Computed values

| compound | symmetry | method | remark | result |
|---|---|---|---|---|
| Cs<sub>2</sub>NaSnOF<sub>5</sub> | I4mm, no. 107 | r2SCAN | - | electron effective mass m<sub>n</sub>* (density of states) 0.57 m₀; effective density of states in the conduction band at 300 K 1.1e+19 cm^-3; energy of the next conduction band above the lowest one 2.85 eV; m<sub>h</sub> 2.4 m₀; valence band DOS mass 15 m₀; effective density of states in the valence band at 300 K 1.4e+21 cm^-3 |
| Ta<sub>2</sub>O<sub>5</sub> (ditantalum pentoxide) | C2/m, no. 12 | r2SCAN | - | 11 component of the elastic stiffness tensor in Voigt notation 365 GPa; 12 component of the elastic stiffness tensor in Voigt notation 195 GPa; 13 component of the elastic stiffness tensor in Voigt notation 127 GPa; 22 component of the elastic stiffness tensor in Voigt notation 373 GPa; 23 component of the elastic stiffness tensor in Voigt notation 93.7 GPa; 33 component of the elastic stiffness tensor in Voigt notation 378 GPa |
| C<sub>3</sub>H<sub>7</sub>KN<sub>8</sub>O<sub>4</sub> | P-1, no. 2 | r2SCAN+rVV10 | - | energy above the convex hull 278 meV/atom; cohesive energy per atom 4.34 eV atom⁻¹; crystallographic density D<sub>x</sub> 1.85 g cm⁻³ |
| Y<sub>2</sub>AsSe | P4/mmm, no. 123 | r2SCAN | - | NN Y–As separation 2.89 Å; NN Y–Se separation 2.89 Å |
| PdPt<sub>14</sub>Ge | Cmmm, no. 65 | r2SCAN | - | free-carrier plasma energy without interband screening 6.89 eV; lowest of the three principal unscreened plasma energies 6.09 eV; lowest plasmon energy ħω_pl 23.03 eV; plasmonic FOM (−Re ε/Im ε) at 633 nm 1.1; solar energy absorption of an opaque layer 21 %; luminous transmittance of a 10 nm thick film 21 % |
| Ba2TmCu3O6 | P4/mmm | HSE06 | 4f moments left out | maximum magnitude of the atomic-sphere moment μ(Cu) 0.67 μ_B |
| Hf<sub>3</sub>Zr<sub>3</sub>FeAl<sub>2</sub> | P-62m, no. 189 | r2SCAN | - | magnitude of e²qQ/h at the Al site 10.8 MHz; highest zero-field quadrupole resonance frequency of the Al nuclei 3.23 MHz |
| Fe<sub>2</sub>SbTe<sub>3</sub> | Pm, no. 6 | r2SCAN | - | worst-axis ρ<sub>0λ</sub> 455 ×10⁻¹⁶ Ω m² |
| Fr<sub>2</sub>CrVS<sub>4</sub> | Fddd, no. 70 | r2SCAN+rVV10 | - | mean Bader atomic volume of francium 42.6 Å3; mean Bader atomic volume of chromium 12.4 Å3; mean Bader atomic volume of vanadium 10.7 Å3; mean Bader atomic volume of sulfur 34.4 Å3 |
| BaEuAl4O8 | P-31m | r2SCAN shifted to the HSE06 gap | - | n<sub>⊥c</sub> (λ = 589 nm) 1.72; refractive index along the c axis at 589 nm 1.73 |
| Sc2AgAu2Zn3 | P-4m2 | r2SCAN | - | zinc 3d occupation number per atom 10; normalized first moment of the occupied Zn 3d projected density of states about E<sub>F</sub> -7.51 eV |
| LaY<sub>2</sub>Mg<sub>3</sub>Ir<sub>3</sub> | Amm2, no. 38 | r2SCAN | - | partial DOS of La 5d states at E<sub>F</sub> per eV and La atom 0.78; partial DOS of La 4f states at E<sub>F</sub> per eV and La atom 0.083; partial DOS of Y 4d states at E<sub>F</sub> per eV and Y atom 0.67; partial DOS of Ir 5d states at E<sub>F</sub> per eV and Ir atom 0.30 |
| AgInW2O8 | P2/c | r2SCAN+SOC | - | spin-orbit-induced spin splitting in the valence band 0.00 meV; valence-band linear Rashba/Dresselhaus spin-splitting coefficient 0.00 eV Å; spin splitting of the conduction band 0.00 meV; k-linear conduction-band spin-splitting coefficient 0.00 eV Å |
| BaPd<sub>2</sub>Ge<sub>2</sub> | Cmcm, no. 63 | r2SCAN | - | barium 5p occupation number per atom 6.0; normalized first moment of the occupied Ba 5p projected density of states about E<sub>F</sub> -13.89 eV; palladium 4d occupation number per atom 9.3; normalized first moment of the occupied Pd 4d projected density of states about E<sub>F</sub> -3.52 eV; germanium 4s occupation number per atom 1.6; normalized first moment of the occupied Ge 4s projected density of states about E<sub>F</sub> -8.51 eV |
| Ti<sub>8</sub>Mo<sub>2</sub>Mn | C2/m, no. 12 | r2SCAN | - | titanium 3d occupation number per atom 2.9; normalized first moment of the occupied Ti 3d projected density of states about E<sub>F</sub> -1.26 eV; molybdenum 4d occupation number per atom 5.6; normalized first moment of the occupied Mo 4d projected density of states about E<sub>F</sub> -1.68 eV; manganese 3d occupation number per atom 5.5; normalized first moment of the occupied Mn 3d projected density of states about E<sub>F</sub> -2.97 eV |
| Co(NH<sub>3</sub>)<sub>6</sub>(SeCN)Cl<sub>2</sub> | C2/m, no. 12 | r2SCAN+rVV10 | - | energy above the convex hull 3 meV/atom; cohesive energy per atom 3.59 eV atom⁻¹; crystallographic density D<sub>x</sub> 1.98 g cm⁻³ |